DFT results

## Sn4STe3 (Pm, monoclinic)
DFT (PBE) results
volume: 32.3 Å³ per atom

## TiTaAl2 (P2/m)
EAM (force field) results
volume: 17.5 Å³ per atom